## Ag2FeGeSe4 (Pmn21)
hybrid DFT (HSE06) results
remark: not the ground state
electron effective mass: 0.13 m0

## C4F6 (R-3m), 1.5 GPa
DFT (LDA) results
remark: doubtful
electron effective mass: 3.49 m0

## ordered In0.4Al0.6P0.2As0.8 (Imm2)
DFT (r2SCAN) results
electron effective mass: 0.12 m0

## cesium indium antimonide (Cs2InSb) (P21/m), +0.5% axial strain in the [010] direction
AM05 results
remark: doubtful
electron effective mass: 0.61 m0

## magnesium tetraboride (MgB4) (Pnma), under biaxial strain of +3.6% in the (001) plane, other dimensions fixed
MS-PBEl results
remark: doubtful: the gap is so narrow that the bands may be inverted
electron effective mass: 0.44 m0

## Ga4Al3N3As4 (Imm2)
DFT (r2SCAN) results
electron effective mass: 0.09 m0

## ZnSnAsP (I212121), uniaxial [100] strain of +3.6%, laterally clamped
GLLB-SC results
electron effective mass: 0.04 m0

## Pb4CdS3Se2 (R3m)
SCAN+rVV10 results
remark: doubtful
electron effective mass: 0.17 m0

## LiAgIn2Se4 (I-4), +2% biaxial strain in the (100) plane, other dimensions held
DFT-PBEsol results
electron effective mass: 0.10 m0

## magnesium metatitanate (MgTiO3) (Cmcm)
WC results
electron effective mass: 1.09 m0

## Sc2GeSe4 (P1), P1 order with 61% unlike pairs
DFT-PBEsol results
electron effective mass: 0.74 m0

## gallium orthovanadate (GaVO4) (Cmcm)
hybrid DFT (HSE06) results
remark: doubtful
electron effective mass: 2.76 m0

## C17H13F3O5S (P-1)
HSE06+D3(BJ) results
remark: doubtful
electron effective mass: 4.85 m0

## GeIBr2 (C2/m), 3 GPa
DFT (LDA) results
electron effective mass: 0.63 m0

## V2MoO8 (Cmm2), -1.5% uniaxial strain along [100]
PBEsol+U results
electron effective mass: 1.06 m0

## C8H4N2S2 (P21/c), 4.5 GPa
r²SCAN+D3(BJ) results
electron effective mass: 3.49 m0

## C7H8N4O (P21)
DFT (LDA) results
remark: doubtful
electron effective mass: 6.57 m0

## yttrium scandium indium nitride (Y3Sc2In2N7) (I4/mmm)
DFT (r2SCAN) results
electron effective mass: 0.27 m0

## MgScNO (Pbcm)
mBJ results
electron effective mass: 0.84 m0

## Pb2CdSnSe4 (R3m)
DFT (r2SCAN) results
remark: doubtful
electron effective mass: 0.16 m0

## K7Au5Sb4O16 (P2)
DFT-PBEsol results
electron effective mass: 0.63 m0

## CaZnCdSeO6 (R3)
LMBJ results
electron effective mass: 0.48 m0

## orthorhombic CHN
HSE06+D3 results
electron effective mass: 0.93 m0

## Cs2InCl5 (P4/mmm)
DFT (r2SCAN) results
electron effective mass: 0.66 m0